DFT results

According to PET-OMat-S (machine-learned potential), Ni substituting for Ga in D03 Fe3Ga [Fm-3m] (1 in 8) has a substitution energy of 0.6 eV. At the HSE06 level, a Ni-on-Pd substitution (NiPd) in Sc3Pd2Zn7 [C2/m, #12] (1/6 substitution) shows a substitution energy of 1.1 eV. According to PET-OMat-S (machine-learned potential), a Bi-on-W substitution (BiW) (site 1 of 2) in NbW2MoS8 [P1, #1] (1/6 substitution) (remark: doubtful: it includes the strain energy of another functional's geometry) has a substitution energy of 4.8 eV. According to r2SCAN+SOC, a Sn-on-Al substitution (SnAl) (site 4 of 4) in CaMg3Al8 [P3m1, #156] (1/24 substitution) (remark: doubtful: it includes the strain energy of another functional's geometry) has a substitution energy of 0.4 eV. At the r2SCAN+rVV10 level, a Ru-on-Sc substitution (RuSc) in wolframite-type ScTaO4 [P2/c, #13] (1/4 substitution) shows a substitution energy of 8.1 eV. At the r2SCAN+D3(BJ) level, an As-on-S substitution (AsS) in corundum-type In2S3 (1/18 substitution) shows a substitution energy of 2.4 eV. At the MACE-MPA-0 (machine-learned potential) level, P substituting for S (site 3 of 3) in Zn5S3Te2 [R3m] (1 in 12) shows a substitution energy of 1.1 eV. According to r2SCAN+rVV10, Rh substituting for Si in Ba3SiO5 [I4/mcm] (1 in 4) has a substitution energy of 9.4 eV.